Computed values

| crystal | symmetry | functional | n (λ = 589 nm, E nearly ⊥ ab) | n (λ = 589 nm, E at 4° to a) | refractive index for 589 nm light polarised parallel to the b-axis |
|---|---|---|---|---|---|
| monoclinic Na2NpGeTe4 | No. 10 | r2SCAN+rVV10 shifted to the HSE06 gap | 3.14 | 3.71 | 3.92 |